First-principles data

| crystal | space group | functional | largest lasting moment of a d shell in the paramagnet [μB] | largest instantaneous moment of a d shell [μB] | mass enhancement of the quasiparticles |
|---|---|---|---|---|---|
| monoclinic ZrWVN2 | Cc | PBEsol+DMFT | 0.263 | 1.808 | 1.216 |